Computed values

crystal & space group & system & theory & remark & resistivity ρ at 300 K [micro-ohm cm] & experiment \\
\hline
Sc2N & #166 & - & PBEsol & - & 36.7 & - \\
ZrRu4Ga3 & #123 & - & r2SCAN & - & 19.3 & - \\
Nb2WMo4 & R3m & - & PBEsol & - & 5.5 & - \\
CoNiB2 & #38 & at 8 GPa & r2SCAN & - & 13.6 & - \\
Ta3W & #71 & - & r2SCAN & - & 12.0 & - \\
Ba2SrNa & #65 & - & PBEsol & doubtful: it relaxed to a cell whose proportions differ from the given one's by over 8% & 67.5 & - \\
LaNiSn2Ge & #107 & - & r2SCAN & - & 20.3 & - \\
Sr2CaZn3 & #123 & - & PBEsol & - & 24.4 & - \\
CaZnSn & #216 & - & PBEsol & - & 29.1 & - \\
Ca2CuAl3 & #166 & - & r2SCAN & - & 16.1 & - \\
Ni2GaAl & P4/mmm & - & r2SCAN & - & 7.5 & - \\
MgPtCu4 & #216 & - & r2SCAN & - & 10.2 & - \\
BaCo2Si2 & #139 & - & PBEsol & - & 19.8 & - \\
Pd2NiSn & #123 & - & PBEsol & doubtful & 52.6 & - \\
CoPtAl2 & #26 & - & PBEsol & - & 19.1 & - \\
Ti4Ga2CN & P-3m1 & - & r2SCAN & - & 32.7 & - \\
MgLaZnIn2 & #107 & - & r2SCAN & - & 22.0 & - \\
h-ZrRuP & - & - & r2SCAN & doubtful & 255.0 & - \\
Mo2W7 & #164 & at the lattice parameters of Ti2W7 & r2SCAN & - & 6.0 & - \\
Sc2GaAl & #51 & - & PBEsol & - & 21.7 & - \\
PtGe2 & #58 & - & PBEsol & - & 24.9 & resistivity 28.2 μΩ cm \\
V2NbSb & #40 & - & PBEsol & doubtful & 99.2 & - \\
NbPd3Zn2 & #123 & - & PBEsol & - & 13.4 & - \\
ScRu6P4 & #187 & - & PBEsol & - & 45.9 & - \\
Ta3VMo2 & #123 & - & r2SCAN & - & 14.3 & - \\
TaRu5Al4 & P4/mmm & - & r2SCAN & - & 13.4 & - \\
Nb2IrCu & #123 & - & r2SCAN & - & 33.1 & - \\
IrPt & #166 & - & PBEsol & - & 7.8 & - \\
VMo2 & Cmcm & - & PBEsol & - & 5.1 & - \\
TaNbWSi6 & #42 & - & PBEsol & - & 12.4 & - \\
Rh6Al2B & #225 & - & PBEsol & - & 19.1 & - \\
MgTiCuIn & #99 & - & r2SCAN & - & 42.2 & - \\